Computed values

[r²SCAN] 4H-carborundum in P63mc, No. 186, complex formed by a carbon interstitial and a sulfur substitutional on carbon (C_i–S_C), C_h site, net magnetic moment 1 μB at q = +1 and 0 μB at q = 0, not the lowest-energy form but a metastable one at q = 0 (remark: such barriers missed their lab check, and real ones can be far lower): height of the crossing point above the initial-state minimum in the configuration coordinate diagram, electron capture at q = +1 = 1.30 eV, Marcus barrier for conduction-band electron capture by the +1 charge state = 0.34 eV, nonradiative hole capture barrier in the Marcus approximation, charge state 0 before capture = 0.29 eV
[r2SCAN+rVV10//rev-vdW-DF2] AlH3(N(CH3)3) adsorbed on Rh(111) precovered with 1.3 hfac per nm², 1.57 nm² cell, hfac: hexafluoroacetylacetonate (remark: the same calculation in rev-vdW-DF2 missed its lab check on clean surfaces; it may split as it lands; the slab's lower magnetic state isn't used): chemisorption or physisorption energy (negative if bound) = -5.20 eV